First-principles data

Crystal	Symmetry	System	Method	Remark	E_f [eV/atom]	experiment
NbTiMoSe6	No. 156	-	r²SCAN+rVV10	doubtful: it includes the strain energy of another functional's geometry	-0.95	-
CoWAs2	No. 194	-	DFT (r2SCAN)	-	-0.10	-
Y4Pb3Si5	C2	-	r²SCAN+SOC	doubtful: it includes the strain energy of another functional's geometry	-0.35	-
Nb3Hf2Ta3C8	P2/m	-	DFT (PBEsol)	-	-0.76	-
Ge2Si3C2	No. 160	-	DFT (PBEsol)	-	0.39	-
Sn5S7	P-3m1	-	DFT (r2SCAN)	doubtful: it includes the strain energy of another functional's geometry	-0.42	-
Mg3InSn4	No. 47	-	PET-MAD-S 1.6 (machine-learned potential)	-	-0.04	-
PdPb3P4	No. 121	-	optB86b-vdW	doubtful: it includes the strain energy of another functional's geometry	0.18	-
PbO2	I41/amd	-	DFT (LDA)	doubtful: it includes the strain energy of another functional's geometry	-1.07	PbO2 (tetragonal, P42/mnm): formation enthalpy -277.4 kJ/mol (298 K)
Ir8Pt	No. 139	-	hybrid DFT (HSE06)	-	0.03	-
W4S6TeSe	No. 1	-	rev-vdW-DF2	-	-0.79	-
Cu4SrCS	No. 187	-	PET-MAD-S 1.6 (machine-learned potential)	-	0.40	-
NaLi3PtO4	P1	-	hybrid DFT (HSE06)	doubtful: it includes the strain energy of another functional's geometry	-1.21	-
Sr3SnS	No. 221	-	hybrid DFT (HSE06)	-	-1.18	-
V2RhNi8	No. 12	-	DFT (r2SCAN)	-	-0.15	-
Co2NiPd	No. 129	-	DFT (PBEsol)	-	0.05	-
Sn2Ge3C	No. 8	-	DFT (PBEsol)	-	0.34	-
BeAg2GeO4	No. 82	-	DFT (PBEsol)	-	-1.33	-
Cu8Ti3	No. 12	-	DFT (PBEsol)	-	-0.06	-
TiNiPt2AlGa	No. 25	Pmm2 site ordering, fraction of unlike pairs = 0%	optPBE-vdW	doubtful: it includes the strain energy of another functional's geometry	-0.64	-
LuCuHgAs2	No. 156	-	PET-MAD-S 1.6 (machine-learned potential)	-	-0.55	-
In4BSb2As3	No. 160	-	PET-OMAD-S (machine-learned potential)	-	0.17	-
Sr2NiO2Br2	No. 139	moments aligned ferromagnetically	rev-vdW-DF2	-	-2.19	-
ScGa3C3	No. 194	-	PET-OMat-S (machine-learned potential)	-	0.08	-
SrCl2	No. 194	-	DFT (LDA)	-	-2.62	SrCl2 (cubic, Fm-3m): formation enthalpy -828.9 kJ/mol, or -2.864 eV/atom (298 K)
SbBTe	No. 166	-	hybrid DFT (HSE06)	doubtful: it includes the strain energy of another functional's geometry	0.58	-
SnSi4O9	No. 5	-	SCAN+rVV10	-	-2.78	-
Hf3S	No. 182	-	DFT (r2SCAN)	-	-0.71	-
Hf3Zr2NbN6	P3m1	-	PET-OMAD-S (machine-learned potential)	-	-1.82	-
Pb2Cd2SnSe5	No. 12	-	DFT (PBEsol)	-	-0.48	-
CuZnAlO3	No. 156	-	optB88-vdW	doubtful: it includes the strain energy of another functional's geometry	-1.88	-
SrP	No. 194	relaxed from the NiAs structure type	WC	-	-0.73	-